Calculated properties

Compound & System & Functional & Remark & Bond length N-N (to the surface) [Å] & Height above the adsorbate-free surface's top heavy atom [Å] \\
\hline
bare AlN(10-10) & N atom (bonded to N of the surface) of reacted NF3 (split into N (on N) and 3 × F (on Al)), coverage 1.08 per nm² & r²SCAN+rVV10 & other products may be lower & 1.10 & 1.7 \\